Calculated properties

Cr2WMoN4 (P3m1), +2.4% biaxial strain in the (0001) plane
functional: MS2
DOS within ~0.4 eV of E_F: 0.644 states/eV per atom

ordered W0.6Mo0.4Si2 (#12), +3% [010] uniaxial strain
functional: GGA-PBEsol
DOS within ~0.4 eV of E_F: 0.132 states/eV per atom
E_strain: 13.68 meV per atom
axial stress under uniaxial loading (tensile positive): 10.86 GPa

Ta4WTiC6 (#12), +2.4% (100) biaxial strain
functional: r²SCAN
DOS within ~0.4 eV of E_F: 0.323 states/eV per atom
E_strain: 23.82 meV per atom
⟨σ_∥⟩ (tension positive): 14.40 GPa

cobalt digermanide (#64)
functional: GGA-PBEsol
DOS within ~0.4 eV of E_F: 0.409 states/eV per atom

La3FeAl2O9 (#123), +1.5% [001] uniaxial strain
functional: GGA-PBE
DOS within ~0.4 eV of E_F: 0.186 states/eV per atom
E_strain: 1.820 meV per atom
axial stress under uniaxial loading (tensile positive): 3.686 GPa

ordered CuS0.5Se0.5 (#156), under uniaxial strain of +1.5% in the [0001] direction, other dimensions fixed
functional: PBEsol+SOC
DOS within ~0.4 eV of E_F: 0.351 states/eV per atom

CrNb3S6 (#182), +1% (10-10) biaxial strain
functional: GGA-PBEsol
remark: doubtful
DOS within ~0.4 eV of E_F: 0.261 states/eV per atom
E_strain: 2.081 meV per atom

PtPd2 (Cmcm)
functional: GGA-PBEsol
remark: doubtful
DOS within ~0.4 eV of E_F: 1.534 states/eV per atom

Fe3IrPt3Ni5 (#47)
functional: GGA-PBEsol
DOS within ~0.4 eV of E_F: 1.028 states/eV per atom
spin polarization near E_F: -37.65 %
maximum local spin moment: 3.014 μ_B

Te3MoO12 (#25), lattice parameters set to W3MoO12 values
functional: r²SCAN
DOS within ~0.4 eV of E_F: 0.117 states/eV per atom

VAsBr (#65)
functional: r²SCAN
DOS within ~0.4 eV of E_F: 0.475 states/eV per atom
spin polarization near E_F: 10.04 %
maximum local spin moment: 1.952 μ_B

FeRu (#221)
functional: GGA-PBEsol
DOS within ~0.4 eV of E_F: 0.949 states/eV per atom
maximum local spin moment: 2.445 μ_B

ordered Ni2Ge0.25Si0.75 (#6)
functional: r²SCAN
DOS within ~0.4 eV of E_F: 0.412 states/eV per atom

Al8O8TeSe3 (#12), pressure: 7.5 GPa
functional: GGA-PBEsol
remark: doubtful
DOS within ~0.4 eV of E_F: 0.037 states/eV per atom

Ba2AuInCl8 (#99), pressure: 0.5 GPa
functional: PBE+D4
remark: doubtful
DOS within ~0.4 eV of E_F: 0.119 states/eV per atom

Cu15Al4 (P4/mmm)
functional: LDA
DOS within ~0.4 eV of E_F: 0.294 states/eV per atom

Ru2PtAg (P3m1), at 12 GPa
functional: GGA-PBEsol
DOS within ~0.4 eV of E_F: 0.646 states/eV per atom

nickel diselenide (#205), -3% (111) biaxial strain
functional: LDA
DOS within ~0.4 eV of E_F: 0.574 states/eV per atom

SnWS4 (#74), (001) in-plane biaxial strain of +1.5%, no out-of-plane cell relaxation
functional: GGA-PBE
DOS within ~0.4 eV of E_F: 0.364 states/eV per atom
E_strain: 2.673 meV per atom
⟨σ_∥⟩ (tension positive): 1.144 GPa

Hf5WCN5 (#156), pressure: 8 GPa
functional: GGA-PBE
DOS within ~0.4 eV of E_F: 0.334 states/eV per atom

WTiO4 (#47), (100) in-plane biaxial strain of +3%, no out-of-plane cell relaxation
functional: r²SCAN
DOS within ~0.4 eV of E_F: 0.443 states/eV per atom
⟨σ_∥⟩ (tension positive): 14.97 GPa

Si6C5Ge (#156)
functional: rev-vdW-DF2
DOS within ~0.4 eV of E_F: 0.149 states/eV per atom

CrWN2 (#189)
functional: rSCAN
DOS within ~0.4 eV of E_F: 0.326 states/eV per atom
spin polarization near E_F: 63.44 %
maximum local spin moment: 2.260 μ_B

HfV5CN5 (P3m1), -2.4% biaxial strain in the (0001) plane
functional: LAK
DOS within ~0.4 eV of E_F: 0.556 states/eV per atom

Ge4Si5C5 (Cm), -3.6% uniaxial strain along [100]
functional: GGA-PBEsol
DOS within ~0.4 eV of E_F: 0.101 states/eV per atom

LaAl6 (#125)
functional: PBE+D3(BJ)
DOS within ~0.4 eV of E_F: 0.308 states/eV per atom

HfZr5N6 (#12)
functional: r²SCAN
DOS within ~0.4 eV of E_F: 0.309 states/eV per atom

C14 TiMn2, +1.2% (0001) biaxial strain
functional: GGA-PBE
DOS within ~0.4 eV of E_F: 1.279 states/eV per atom
spin polarization near E_F: 14.71 %
maximum local spin moment: 0.641 μ_B
E_strain: 3.532 meV per atom
⟨σ_∥⟩ (tension positive): 3.831 GPa

BaCuRuAs2 (I-4m2)
functional: GGA-PBE
DOS within ~0.4 eV of E_F: 0.771 states/eV per atom

Au2CuSn3 (P63/mmc), -0.75% biaxial strain in the (0001) plane
functional: r²SCAN
DOS within ~0.4 eV of E_F: 0.324 states/eV per atom
E_strain: 1.500 meV per atom
⟨σ_∥⟩ (tension positive): -1.267 GPa

TaWMo2Se8 (Cm), +2.25% uniaxial strain along [010], other dimensions held
functional: LDA
remark: doubtful
DOS within ~0.4 eV of E_F: 0.265 states/eV per atom

Pb3Ge8C (#6), lattice parameters set to Sn3Ge8C values
functional: LDA
DOS within ~0.4 eV of E_F: 0.228 states/eV per atom